DFT results

Q: What does DFT (LDA) give for a single layer of SnS-type PbGeSSe with Ge and S in the upper sublayer and Pb and Se in the lower sublayer (in a form with the polar displacement along the diagonal, on its own relaxed lattice) (remark: not checked against measurements)?
A: The energy relative to the polar form is 31.51 meV per 4-atom cell.

Task: estimate the DFT (LDA) result for an SnS-type monolayer of SnSiSeTe (Si and Te above, Sn and Se below) (in a form with the polar displacement turned along the zigzag axis, on the polar form's lattice) (remark: not checked against measurements; the gap closes, so it's sensitive to the k-mesh).
Answer: energy relative to the polar form 7.11 meV per 4-atom cell